Calculated properties

1. NaSr2OsS6 (Fm-3m): DFT (r2SCAN) density of states within about 0.2 eV of the Fermi energy 0.869 states/eV per atom
2. zirconium(IV) telluride (ZrTe2) (P-3m1): DFT (LDA) density of states within about 0.2 eV of the Fermi energy 0.336 states/eV per atom, ⟨vF⟩ 5.548 10⁵ m/s
3. Ag7Cd (Cmmm): DFT (LDA) density of states within about 0.2 eV of the Fermi energy 0.254 states/eV per atom
4. SrHgF3 (R3c): DFT-PBEsol density of states within about 0.2 eV of the Fermi energy 0.376 states/eV per atom
5. rock-salt hafnium(III) nitride: DFT (LDA) density of states within about 0.2 eV of the Fermi energy 0.292 states/eV per atom, ⟨vF⟩ 11.28 10⁵ m/s
6. Co2Ag2AlAs (P3m1), [0001] axis strained uniaxially by +1.5%: optB86b-vdW density of states within about 0.2 eV of the Fermi energy 0.716 states/eV per atom, strain energy per atom 0.604 meV atom⁻¹, uniaxial tensile stress (negative in compression) 0.862 GPa
7. IrCo2PtSi4 (Pm): DFT (LDA) density of states within about 0.2 eV of the Fermi energy 0.290 states/eV per atom
8. AgAu2Sn (F-43m): DFT-PBE density of states within about 0.2 eV of the Fermi energy 0.274 states/eV per atom, ⟨vF⟩ 9.413 10⁵ m/s
9. Ni3Al4 (C2/m), [001] axis strained uniaxially by +0.5%: DFT-PBE density of states within about 0.2 eV of the Fermi energy 0.504 states/eV per atom, strain energy per atom 0.036 meV atom⁻¹, uniaxial tensile stress (negative in compression) 0.227 GPa
10. InSbTe3 (R3m): rVV10 (remark: doubtful) density of states within about 0.2 eV of the Fermi energy 0.196 states/eV per atom
11. NaV2S4 (P2/m), on the lattice of NaCr2S4: DFT-PBE density of states within about 0.2 eV of the Fermi energy 0.879 states/eV per atom, spin polarization around the Fermi energy 92.87 %, largest local spin magnetic moment μ_spin 1.480 μB
12. W3Nb2 (I4/mmm): LAK density of states within about 0.2 eV of the Fermi energy 0.523 states/eV per atom
13. Ta2Nb3P5 (C2/m): DFT (LDA) density of states within about 0.2 eV of the Fermi energy 0.665 states/eV per atom
14. hexagonal close-packed zirconium: RPBE density of states within about 0.2 eV of the Fermi energy 1.023 states/eV per atom, ⟨vF⟩ 3.262 10⁵ m/s
15. RhCo (R-3m): DFT (r2SCAN) density of states within about 0.2 eV of the Fermi energy 1.045 states/eV per atom, ⟨vF⟩ 4.187 10⁵ m/s, spin polarization around the Fermi energy -63.30 %, largest local spin magnetic moment μ_spin 2.150 μB
16. NiAs-type rhodium monotelluride: DFT-PBEsol density of states within about 0.2 eV of the Fermi energy 0.614 states/eV per atom, ħω_p (directional average) 5.911 eV, unscreened plasma energy in the basal plane 5.485 eV, Drude ħω_p (c-axis component) 6.683 eV, ⟨ρλ⟩ (orientational average) 9.883 10⁻¹⁶ Ω m², in-plane ρ0 × λ (⊥ c) 11.34 10⁻¹⁶ Ω m²
17. AgLiMnS2 (I-4m2), fixed AgLiZnS2 cell: DFT (LDA) density of states within about 0.2 eV of the Fermi energy 0.432 states/eV per atom, spin polarization around the Fermi energy 19.21 %, largest local spin magnetic moment μ_spin 3.720 μB
18. TiTaAlC (P-3m1): DFT-PBEsol density of states within about 0.2 eV of the Fermi energy 0.273 states/eV per atom
19. Mo3N2 (R3m): DFT-PBE density of states within about 0.2 eV of the Fermi energy 0.551 states/eV per atom
20. ScTaSe2Te2 (P3m1), fixed ScTaS2Te2 cell: DFT (LDA) density of states within about 0.2 eV of the Fermi energy 0.658 states/eV per atom
21. Cd2CuO2Cl2 (I4/mmm): rev-vdW-DF2 density of states within about 0.2 eV of the Fermi energy 0.170 states/eV per atom
22. Ru9Rh (P-6m2), (0001) biaxial strain, ε = -1.2%: DFT (r2SCAN) density of states within about 0.2 eV of the Fermi energy 0.800 states/eV per atom, strain energy per atom 8.562 meV atom⁻¹, average in-plane stress (tensile positive) -8.874 GPa
23. Nb2CN (P4/mmm), (001) biaxial strain, ε = +0.5%: DFT-PBEsol density of states within about 0.2 eV of the Fermi energy 0.432 states/eV per atom, ⟨vF⟩ 8.013 10⁵ m/s, strain energy per atom 1.059 meV atom⁻¹, average in-plane stress (tensile positive) 3.641 GPa
24. 1T-TiSe2 (P-3m1): rev-vdW-DF2 density of states within about 0.2 eV of the Fermi energy 0.336 states/eV per atom, ⟨vF⟩ 3.751 10⁵ m/s